Q: What does HSE give for Ba$_2$P in No. 139?
A: The bulk modulus B$_0$ is 27 GPa.

Q: What does GGA-PBEsol give for Cs$_2$SrGe$_2$Se$_2$S$_2$ in No. 12?
A: The average volume per atom is 29.8 Å^3/atom.